Calculated properties

When CdI2-type VTe<sub>2</sub> (-4.5% biaxial strain in the (0001) plane, other dimensions held) is calculated with DFT (LDA) (remark: doubtful), the lowest zone-center optical phonon frequency (negative if imaginary) is 117.7 1/cm. We ran DFT (PBEsol) on Ca<sub>4</sub>SbCl<sub>5</sub> (space group Immm, No. 71) and found that its bulk modulus K is 32 GPa.